Q: What does DD-r2SCANH with spin-orbit coupling give for BiBO₃ in P2₁3?
A: The offset of the lowest direct gap above the band gap computed with DD-r²SCANH is 0.02 eV.

Task: estimate the DD-r2SCANH with spin-orbit coupling result for Zr2O3(OH)2 in P21/c.
Answer: offset of the lowest direct gap above the band gap computed with DD-r²SCANH 0.00 eV

Q: What does DD-r2SCANH with spin-orbit coupling give for NaTlCd₂Te₄ in I4̄2m?
A: The offset of the lowest direct gap above the band gap computed with DD-r²SCANH is 0.00 eV.

Q: What does DD-r2SCANH with spin-orbit coupling give for Cs₂PbTiO₄ in R3̄m?
A: The offset of the lowest direct gap above the band gap computed with DD-r²SCANH is 0.10 eV.

Q: What does DD-r2SCANH with spin-orbit coupling give for palmierite-type Ba₃V₂O₈?
A: The offset of the lowest direct gap above the band gap computed with DD-r²SCANH is 0.18 eV.

Q: What does DD-r2SCANH with spin-orbit coupling give for In4SbAsP2 in I-42m?
A: The offset of the lowest direct gap above the band gap computed with DD-r²SCANH is 0.00 eV.

Q: What does DD-r2SCANH give for Li₄Ca₃Si₂N₆ in C2/c?
A: The offset of the lowest direct gap above the band gap computed with DD-r²SCANH is 0.00 eV.

Task: estimate the DD-r2SCANH with spin-orbit coupling result for Sc₂Hf₃Ir₃Cu₂Sn₂Sb₃ in R3m.
Answer: offset of the lowest direct gap above the band gap computed with DD-r²SCANH 0.36 eV

Q: What does DD-r2SCANH with spin-orbit coupling give for Cs₄PdTe₂Cl₂ in Cmmm?
A: The offset of the lowest direct gap above the band gap computed with DD-r²SCANH is 0.86 eV.

Q: What does DD-r2SCANH with spin-orbit coupling give for CuPN₂ in I4̄2d?
A: The offset of the lowest direct gap above the band gap computed with DD-r²SCANH is 0.28 eV.

Task: estimate the DD-r2SCANH with spin-orbit coupling result for Li₃Cd₂SbO₆ in C2/m.
Answer: offset of the lowest direct gap above the band gap computed with DD-r²SCANH 0.34 eV

Q: What does DD-r2SCANH with spin-orbit coupling give for VSbO₄ in I4₁/amd?
A: The offset of the lowest direct gap above the band gap computed with DD-r²SCANH is 0.00 eV.

Task: estimate the DD-r2SCANH with spin-orbit coupling result for Bi₂Cd₃OF₁₀ in R3̄m.
Answer: offset of the lowest direct gap above the band gap computed with DD-r²SCANH 0.00 eV

Task: estimate the DD-r2SCANH result for B₃ON₂F in Pnma.
Answer: offset of the lowest direct gap above the band gap computed with DD-r²SCANH 0.01 eV

Q: What does DD-r2SCANH with spin-orbit coupling give for Mg₁₅Te₄Se₁₁ in P3̄m1?
A: The offset of the lowest direct gap above the band gap computed with DD-r²SCANH is 1.01 eV.

Q: What does DD-r2SCANH with spin-orbit coupling give for Ge₅Te₂S₈ in I4̄?
A: The offset of the lowest direct gap above the band gap computed with DD-r²SCANH is 0.12 eV.